Calculated properties

- C₁₇H₁₅BrN₂O₂ (P-1): r2SCAN+rVV10 average volume of carbon atoms by Bader partitioning 9.9 Å³, average volume of hydrogen atoms by Bader partitioning 6.5 Å³, average volume of oxygen atoms by Bader partitioning 15.6 Å³, average volume of nitrogen atoms by Bader partitioning 13.7 Å³, average volume of bromine atoms by Bader partitioning 35.5 Å³
- Tl₃BiI₄Br₂ (C2): r2SCAN+rVV10 average volume of thallium atoms by Bader partitioning 33.3 Å³, average volume of bismuth atoms by Bader partitioning 23.9 Å³, average volume of iodine atoms by Bader partitioning 50.3 Å³, average volume of bromine atoms by Bader partitioning 40.0 Å³
- Nb₅WMo₆ (Immm): DFT-r2SCAN average volume of niobium atoms by Bader partitioning 14.8 Å³, average volume of tungsten atoms by Bader partitioning 18.0 Å³, average volume of molybdenum atoms by Bader partitioning 17.7 Å³
- CuSb₂ (Pnnm): DFT-r2SCAN average volume of copper atoms by Bader partitioning 14.8 Å³, average volume of antimony atoms by Bader partitioning 27.3 Å³
- NaBaLaCl₆ (P-31c): r2SCAN+rVV10 average volume of sodium atoms by Bader partitioning 9.0 Å³, average volume of barium atoms by Bader partitioning 28.3 Å³, average volume of lanthanum atoms by Bader partitioning 20.8 Å³, average volume of chlorine atoms by Bader partitioning 37.4 Å³
- RbNpBr6 (C2/m): r2SCAN+rVV10 average volume of rubidium atoms by Bader partitioning 30.6 Å³, average volume of neptunium atoms by Bader partitioning 18.2 Å³, average volume of bromine atoms by Bader partitioning 39.7 Å³
- Sr₆BiSb₂As (P2₁/c): r2SCAN+rVV10 average volume of strontium atoms by Bader partitioning 24.1 Å³, average volume of bismuth atoms by Bader partitioning 64.3 Å³, average volume of antimony atoms by Bader partitioning 68.8 Å³, average volume of arsenic atoms by Bader partitioning 50.9 Å³
- ZnZr₂Se₄ (Fd-3m): DFT-r2SCAN average volume of zinc atoms by Bader partitioning 14.9 Å³, average volume of zirconium atoms by Bader partitioning 14.5 Å³, average volume of selenium atoms by Bader partitioning 30.5 Å³
- SrYNi₂Ge₄ (Amm2): DFT-r2SCAN average volume of strontium atoms by Bader partitioning 17.4 Å³, average volume of yttrium atoms by Bader partitioning 16.1 Å³, average volume of nickel atoms by Bader partitioning 15.0 Å³, average volume of germanium atoms by Bader partitioning 21.3 Å³
- MgAg6In (P4/mmm): DFT-r2SCAN average volume of magnesium atoms by Bader partitioning 6.3 Å³, average volume of silver atoms by Bader partitioning 19.8 Å³, average volume of indium atoms by Bader partitioning 18.2 Å³
- MgCd5P2Cl6 (P-3m1): r2SCAN+rVV10 average volume of magnesium atoms by Bader partitioning 5.8 Å³, average volume of cadmium atoms by Bader partitioning 21.0 Å³, average volume of phosphorus atoms by Bader partitioning 26.1 Å³, average volume of chlorine atoms by Bader partitioning 29.8 Å³
- C12H12AgNO3S (P21): r2SCAN+rVV10 average volume of silver atoms by Bader partitioning 20.4 Å³, average volume of carbon atoms by Bader partitioning 10.5 Å³, average volume of oxygen atoms by Bader partitioning 16.3 Å³, average volume of nitrogen atoms by Bader partitioning 13.0 Å³, average volume of hydrogen atoms by Bader partitioning 6.2 Å³, average volume of sulfur atoms by Bader partitioning 5.1 Å³